Q: What does r²SCAN give for Ni on Si's site in amorphous Si2N2O (mean over sites) (remark: the same calculation in HSE06 failed its lab check in oxides; a learned potential made the glass)?
A: The donor level (1+/0) above E_v is -0.14 eV, the acceptor ionization energy (0/1−) is 0.78 eV and the double acceptor level (1−/2−) above E_v is 1.93 eV.

Q: What does r²SCAN give for Lu_{Y} in a-Y2O3 (mean over sites) (remark: the same calculation in HSE06 failed its lab check; a learned potential made the glass)?
A: The donor level (1+/0) above E_v is 0.15 eV and the acceptor ionization energy (0/1−) is 3.94 eV.